Computed values

DFT-PBEsol run on Ag2BiLi4Sb (P-4m2, tetragonal), periodic 2/2 multilayer finished: volume = 18.3 Å3/atom
DFT-PBE run on ordered PdGe0.5Si0.5 (Pmn2_1, orthorhombic) finished: volume = 15.8 Å3/atom